Calculated properties

With DD-RSH-CAM, we obtain for Pd_Li in rhombohedral lithium niobate (R3c) (remark: this charge state isn't settled) a closest palladium–oxygen distance, charge state +5 of 1.92 Å, a Pd off-site displacement, q = +5 of 0.33 Å, a closest palladium–oxygen distance, charge state +4 of 1.91 Å, a Pd off-site displacement, q = +4 of 0.30 Å, a closest palladium–oxygen distance, charge state +3 of 1.94 Å and a Pd off-site displacement, q = +3 of 0.28 Å.
Calculations on Pd_W in WO3 (tungsten trioxide) (P2_1/c) with DD-RSH-CAM yield a closest palladium–oxygen distance, charge state -3 of 1.93 Å and a Pd off-site displacement, q = -3 of 0.20 Å.
Calculations on Pd_Pb in Pb2ZrTiO6 (PZT 50/50) (R3m) (on the 3a site with 9 O neighbours at a mean 2.77 Å) with DD-RSH-CAM yield a closest palladium–oxygen distance, charge state +2 of 1.98 Å, a Pd off-site displacement, q = +2 of 1.96 Å, a closest palladium–oxygen distance, charge state +1 of 1.99 Å, a Pd off-site displacement, q = +1 of 1.70 Å, a closest palladium–oxygen distance, charge state 0 of 2.01 Å and a Pd off-site displacement, q = 0 of 1.49 Å.
Calculations on Pd on Al's site in YAG (Y3Al5O12) (Ia-3d) (on the 16a site with 6 O neighbours at a mean 1.92 Å) with DD-RSH-CAM (remark: this charge state isn't settled) yield a closest palladium–oxygen distance, charge state +3 of 1.96 Å and a Pd off-site displacement, q = +3 of 0.01 Å.